DFT results

We ran r²SCAN+rVV10//rev-vdW-DF2 on the dissociation Al(C$_2$H$_5$)(acac)* → Al(C$_2$H$_5$)* + acac* on the Al/Rh-terminated RhAl(110) surface (acac: acetylacetonate) (remark: this method puts whole depositions too far uphill) and found that its reaction energy E$_{rxn}$, non-interacting separate adsorbates is 0.95 eV.